Calculated properties

Q: What does HSE06 ΔSCF on r²SCAN geometries give for Mg substituting for B next to a N vacancy (MgB–VN) in c-boron nitride (charge -2, atom: Mg with 3 N at 1.90 Å and 3 B at 2.03 to 2.32 Å, part of the defect) (remark: such values missed their lab check, which had only other elements; the ground state's spin is unsure; the frozen core may make Mg's shifts 10 to 20% too large)?
A: The Mg 2p core-level shift with respect to Mg_B in the -1 charge state is 0.31 eV.

Q: What does PBEsol ΔSCF on r²SCAN geometries give for B on Mg's site next to N on O's site in MgO (space group Fm-3m) (charge -2, atom: Mg with 5 O at 2.06 to 2.15 Å, 1 N at 2.17 Å and 1 B at 2.51 Å, 2.2 Å from the defect) (remark: such values missed their lab check, which had only other elements; the frozen core may make Mg's shifts 10 to 20% too large)?
A: The ΔBE(Mg 2p) vs. defect-free bulk is -0.75 eV.

Task: estimate the HSE06 ΔSCF on r²SCAN geometries result for Mg substituting for Zr next to Ti substituting for Zr (MgZr–TiZr) in monoclinic zirconia (space group P2<sub>1</sub>/c) (charge 0, atom: Mg with 7 O at 2.02 to 2.38 Å, part of the defect) (remark: such values missed their lab check, which had only other elements; the frozen core may make Mg's shifts 10 to 20% too large).
Answer: Mg 2p core-level shift with respect to Mg_Zr in the -2 charge state 0.70 eV